We ran LAK on r2SCAN geometries on an O atom (of a hydroxyl; neighbours Ga at 1.86 Å (which has 4 O), In at 2.11 Å (6 O); H at 1.001 Å; 1.0 Å from the defect) at interstitial H (charge -1; as a hydroxyl; nearest metals Ga at 2.2 Å, Ga at 2.3 Å, In at 2.7 Å, Ga at 3.3 Å and Ga at 3.6 Å) in amorphous oxide of In and Ga in the atomic ratio 1:5 (remark: such values missed their lab check; a learned potential made the glass; the structure isn't a minimum in HSE06; it may ionize in a larger cell; metals trap two of the electrons, and in HSE06 such forms are almost never as stable as charge +1; the sign means little, as η is near 1) and found that its ¹⁷O quadrupole coupling constant (C_Q) is -5.38 MHz and its quadrupole asymmetry parameter η is 0.91.
We ran LAK on r2SCAN geometries on an O atom (bonded to 3 Ga at 1.85 to 1.95 Å) in amorphous oxide of Ga and Zn in the atomic ratio 2:1 (defect-free quenched configuration #5) (remark: such values missed their lab check; a learned potential made the glass) and found that its ¹⁷O quadrupole coupling constant (C_Q) is 5.48 MHz.
We ran LAK on r2SCAN geometries on an O atom (bonded to 1 Ga and 2 Zn; 3.40 Å from the defect) at interstitial H (charge +1; as a hydroxyl; nearest metals Ga at 2.4 Å, Zn at 2.6 Å, Zn at 2.9 Å, Ga at 3.2 Å and Zn at 3.2 Å) in amorphous Ga-Zn oxide (Ga:Zn = 1:1) (remark: such values missed their lab check; a learned potential made the glass; includes a lasting rearrangement of the glass) and found that its ¹⁷O quadrupole coupling constant (C_Q) is 4.21 MHz.
We ran r2SCAN with semicore states on an O atom (bonded to 1 In and 3 Ga at 1.86 to 2.51 Å) in a-In–Ga–Zn–O with cation ratio In:Ga:Zn = 1:4:1 (defect-free quenched configuration #3) (remark: such values missed their lab check; a learned potential made the glass; the sign means little, as η is near 1) and found that its ¹⁷O quadrupole coupling constant (C_Q) is 2.60 MHz.
When an O atom (bonded to 2 Ga and 1 Zn at 1.80 to 2.06 Å) in amorphous Ga-Zn oxide (Ga:Zn = 5:1) (defect-free, quenched sample 4) is calculated with r2SCAN with semicore states (remark: such values missed their lab check; a learned potential made the glass), the ¹⁷O quadrupole coupling constant (C_Q) is 4.71 MHz.
When an O atom (of a hydroxyl; neighbours Ga at 1.90 Å (which has 4 O), Ga at 1.94 Å (4 O); H at 0.979 Å; 0.98 Å from the defect) at interstitial H (charge +1; as a hydroxyl; nearest metals Ga at 2.4 Å, Ga at 2.4 Å, Ga at 3.0 Å, Ga at 3.1 Å and In at 3.4 Å) in amorphous oxide of In and Ga in the atomic ratio 1:2 is calculated with r2SCAN meta-GGA (remark: such values missed their lab check; a learned potential made the glass), the ¹⁷O quadrupole coupling constant (C_Q) is 8.26 MHz and the quadrupole asymmetry parameter η is 0.47.
We ran r2SCAN with semicore states on an O atom (bonded to 3 In at 2.07 to 2.17 Å) in amorphous oxide of In and Ga in the atomic ratio 2:1 (defect-free quenched configuration #4) (remark: such values missed their lab check; a learned potential made the glass) and found that its ¹⁷O quadrupole coupling constant (C_Q) is 3.23 MHz.
We ran r2SCAN meta-GGA on an O atom (bonded to 2 In and 1 Ga; 2.91 Å from the defect) at interstitial H (charge -1; as H on metal; nearest metals Ga at 1.6 Å, In at 2.3 Å, Zn at 2.7 Å, In at 2.8 Å and In at 3.3 Å) in amorphous In-Ga-Zn oxide (In:Ga:Zn = 3:2:1) (remark: such values missed their lab check; a learned potential made the glass; usually not the lowest form at this charge; the sign means little, as η is near 1) and found that its ¹⁷O quadrupole coupling constant (C_Q) is 4.73 MHz and its quadrupole asymmetry parameter η is 0.94.
We ran HSE06 on r2SCAN geometries on an O atom (bonded to 2 In and 2 Zn; 3.57 Å from the defect) at an O vacancy with one H 2.4 Å away (charge -1; as H on metal; the missing O was bonded to 2 In and 2 Zn; the metals nearest to the vacant site are In at 1.8 Å, Zn at 2.2 Å, In at 2.4 Å, Zn at 2.4 Å and Zn at 3.5 Å) in amorphous oxide of In and Zn in the atomic ratio 1:2 (remark: such values missed their lab check; a learned potential made the glass; it may ionize in a larger cell; metals trap two of the electrons, and in HSE06 such forms are almost never as stable as charge +1) and found that its ¹⁷O quadrupole coupling constant (C_Q) is -1.35 MHz.
When an O atom (neighbours Zn at 2.06 Å (which has 4 O), In at 2.17 Å (5 O), In at 2.18 Å (6 O), In at 2.18 Å (5 O); 3.25 Å from the defect) at an O vacancy (charge 0; the missing O was bonded to 3 In and 1 Zn; nearest metals In at 1.6 Å, Zn at 1.8 Å, In at 2.0 Å, In at 2.9 Å and In at 3.7 Å) in amorphous oxide of In and Zn in the atomic ratio 2:1 is calculated with HSE06 on r2SCAN geometries (remark: such values missed their lab check; a learned potential made the glass; includes a lasting rearrangement of the glass; the sign means little, as η is near 1), the ¹⁷O quadrupole coupling constant (C_Q) is 1.19 MHz and the quadrupole asymmetry parameter η is 1.